* tetragonal potassium hexachlorostannate, -1.5% [001] uniaxial strain: r²SCAN (remark: doubtful) mh* (harmonic average over directions) 1.529 m_e
* AlNbAs2Br2 [P2/m, #10]: r²SCAN+D3(BJ) V/N 23.1 A^3/atom